DFT results

Compound & Space group & System & Functional & Remark & Absolute Seebeck coefficient S(T = 900 K) at doping level N = 1e+18 cm⁻³ [μV/K] & Absolute Seebeck coefficient S(T = 900 K) at doping level N = 1e+19 cm⁻³ [μV/K] & Absolute Seebeck coefficient S(T = 900 K) at doping level N = 1e+20 cm⁻³ [μV/K] & Absolute Seebeck coefficient S(T = 900 K) at doping level N = 1e+21 cm⁻³ [μV/K] \\
\hline
Ba₃SiS₅ & Pnma & holes & r²SCAN + SOC & - & 794 & 596 & 398 & 198 \\
PtGeSeS₂ & C2/m & holes & r²SCAN + SOC & The undoped crystal's own electrons and holes change the coefficient by 10 μV/K or more up to 10¹⁸ per cm³ at 900 K, and the second set's often at heavier doping and lower temperature too. Those values hang on the gap, and on giving electrons and holes the same relaxation time. r2SCAN usually makes a gap too narrow. HSE06 gives these bands a gap of 1.72 eV & 624 & 453 & 261 & 110 \\
Al₂WO₆ & P4₂/mnm & holes & r²SCAN + SOC & - & 702 & 504 & 308 & 131 \\
pavonite (AgBi₃S₅) & - & electrons & r²SCAN + SOC & The undoped crystal's own electrons and holes change the coefficient by 10 μV/K or more up to 10¹⁹ per cm³ at 600 K and up to 10¹⁹ at 900 K, and the second set's often at heavier doping and lower temperature too. Those values hang on the gap, and on giving electrons and holes the same relaxation time. r2SCAN usually makes a gap too narrow. HSE06 gives these bands a gap of 0.64 eV & -75 & -147 & -182 & -51 \\